CoPdNi2 in C2/m, (010) surface, 5.2 Å film by MACE-MPA-0 (machine-learned potential) → surface energy 2.02 J/m2
(010) Na2CdCl4 surface in Pbam, No. 55, 11.8 Å thick by PET-MAD-S 1.6 (machine-learned potential) → surface energy 0.26 J/m2
NbC in P63/mmc, (10-10) surface, 16.2 Å film by PET-MAD-S 1.6 (machine-learned potential) → surface energy 2.80 J/m2; vs experimental value: NbC (Fm-3m): mean surface energy 2.35 J/m²
(001) anticotunnite Na2S surface, 16.6 Å thick by RPBE (remark: doubtful: it includes the strain energy of another functional's geometry) → surface energy 0.33 J/m2
(0001) C40 WSi2 surface, 8.9 Å thick by PET-OMat-S (machine-learned potential) → surface energy 1.66 J/m2
(111) fcc Rh surface, 8.7 Å thick by PBEsol → surface energy 2.47 J/m2
(001) NiFe surface in Cccm, No. 66, 6.2 Å thick by PBE → surface energy 2.26 J/m2
Ca2Sn in Pnma, (001) surface, 14.4 Å film by PBE → surface energy 0.95 J/m2
(100) BaCdSbF surface in P4/nmm, No. 129, 9.3 Å thick by PBE → surface energy 0.46 J/m2
(010) FeTeS surface in P21/c, No. 14, 8.9 Å thick by PBE (remark: doubtful) → surface energy 0.39 J/m2
δ′-NbN in P63/mmc, (10-10) surface, 10.2 Å film by PBEsol → surface energy 2.59 J/m2
(010) HfPtSi surface in Pnma, No. 62, 7.8 Å thick by PBE → surface energy 2.26 J/m2